Calculated properties

Task: estimate the PET-MAD-S 1.6+D3(BJ) (machine-learned potential) result for LaY3Hf4O14 (R-3m) (biaxially strained by -1% in the (0001) plane).
Answer: V/N 13 Å^3/atom

Task: estimate the GGA-PBEsol result for Ni9ZnGa2 (P4/mmm).
Answer: calculated bandgap 0.0 eV

Task: estimate the HSE06+D3(BJ) result for CH2ClI (Pna21) (biaxially strained by +1% in the (001) plane).
Answer: electron effective mass m* 1.33 mₑ

Q: What does r²SCAN give for InGa6As6Sb (R3m) (at a pressure of 6 GPa)?
A: The lattice constant a is 3.994 Å, the c-axis length is 68.75 Å, the theoretical density is 5.793 g/cm³, the average nearest-neighbor distance is 2.416 Å, the distance from arsenic to the closest atom in its first coordination shell is 2.385 Å and the largest As–ligand distance in the first coordination shell is 2.571 Å.

Task: estimate the r²SCAN result for Ta7Cr6 (R-3m).
Answer: N(E) within ~0.4 eV of EF 0.772 states/eV per atom

Q: What does HSE06+D3 give for NaHS (P4/nmm)?
A: The calculated bandgap is 4.2 eV.

Task: estimate the r²SCAN result for C19Cr2Fe3O19Sb2 (P-1) (ε_[010] = -2%, uniaxial) (remark: doubtful).
Answer: harmonic mean of the directional hole effective masses 4.040 mₑ

Task: estimate the MS-PBEl result for MnCu2TeO6 (R3) (biaxially strained by -0.75% in the (0001) plane).
Answer: total magnetic moment per atom 0.3 μB per atom